DFT results

cubic GdInPt$_{4}$ (F-43m, no. 216) by r²SCAN => heat of formation -0.86 eV per atom
ScAuSn (P63mc) by r²SCAN => heat of formation -0.76 eV per atom
monoclinic NpO$_{6}$Rb$_{3}$Sr$_{2}$ (C2/m, no. 12) by r²SCAN => heat of formation -2.63 eV per atom
trigonal CuF$_{6}$KNa (P312, no. 149) by r²SCAN => heat of formation -2.13 eV per atom
Sr2ZnBi2 (Ibam) by r2SCAN+rVV10 => heat of formation -0.86 eV per atom
monoclinic C$_{9}$H$_{8}$N$_{2}$ (Pc, no. 7) by r2SCAN+rVV10 => heat of formation -0.02 eV per atom
monoclinic Ca$_{3}$In$_{2}$Si$_{4}$ (C2/m, no. 12) by r²SCAN => heat of formation -0.34 eV per atom
YSc2Au4Si4 (Immm) by r²SCAN => heat of formation -0.70 eV per atom
V5NiPd4 (P4/mmm) by r²SCAN => heat of formation -0.20 eV per atom
orthorhombic YZn$_{2}$Zr$_{2}$ (Cmcm, no. 63) by r²SCAN => heat of formation -0.23 eV per atom
orthorhombic AlTiZn$_{6}$ (Cmmm, no. 65) by r²SCAN => heat of formation -0.07 eV per atom
orthorhombic Mn$_{5}$SiV$_{6}$ (Immm, no. 71) by r²SCAN => heat of formation -0.26 eV per atom
monoclinic CeN$_{4}$Tb$_{3}$ (P2/c, no. 13) by r²SCAN => heat of formation -1.88 eV per atom
tetragonal Ca$_{2}$Ga$_{4}$Pd$_{3}$Sn (P-4m2, no. 115) by r²SCAN => heat of formation -0.66 eV per atom
tetragonal Ge$_{3}$NiTi$_{4}$ (I4/mcm, no. 140) by r²SCAN => heat of formation -0.64 eV per atom
monoclinic CdGe$_{2}$NiO$_{6}$ (C2/c, no. 15) by r2SCAN+U => heat of formation -1.70 eV per atom